First-principles data

C4H20B20Te4 (P-1); r2SCAN+rVV10; electron occupation of the 2p subshell per carbon atom 3.0; occupied C 2p band centre relative to the VBM -6.68 eV; electron occupation of the 1s subshell per hydrogen atom 0.9; occupied H 1s band centre relative to the VBM -4.03 eV; electron occupation of the 2p subshell per boron atom 2.3; occupied B 2p band centre relative to the VBM -4.49 eV
ZnPdScO4 (C2/c); r2SCAN; calculated bandgap 0.36 eV
Mg3Pd2Ga4 (#12); r2SCAN; principal EFG component V_zz at the Pd site 4.22 ×10²¹ V/m²; palladium electric field gradient (EFG) asymmetry parameter 0.30; unsigned quadrupole coupling constant (QCC) of Pd 67.3 MHz; highest nuclear quadrupole resonance frequency of palladium 19.9 MHz
LaRu3Si7 (#167); r2SCAN; electron occupation of the 3p subshell per silicon atom 2.6; occupied Si 3p band center relative to the Fermi level -4.14 eV
Au2Ga3 (#164); r2SCAN; unscreened Drude ħω_p 8.00 eV; minimum unscreened plasma energy over polarizations 7.56 eV; lowest plasmon frequency 11.44 eV; localized surface plasmon resonance quality factor −ε_1/ε_2 at 633 nm 1.4; opaque-surface solar absorptance α_sol 18 %; luminous transmittance of a 10 nm thick film 19 %
La3V2N6 (I4/mmm); r2SCAN; real relative permittivity (n² − k²) at 633 nm 10; imaginary part of the dielectric function at 633 nm 8.4
Cu3Si (Imm2); r2SCAN; bare plasma frequency ω_pl 7.29 eV; √⟨v_F²⟩ 9.97 ×10⁵ m/s; bulk resistivity × electron mean free path 9.47 ×10⁻¹⁶ Ω m²; minimum plasma frequency 7.16 eV; maximum plasma frequency 7.51 eV; ρλ along the most favorable axis 8.68 ×10⁻¹⁶ Ω m²
Pd2Au3Al2 (C2/m); r2SCAN; interband ε_2 at 0.5 eV 42; interband ε_2 at 0.75 eV 42; interband ε_2 at 1 eV 31; interband ε_2 at 1.25 eV 22; interband ε_2 at 1.5 eV 14; interband ε_2 at 2 eV 9.1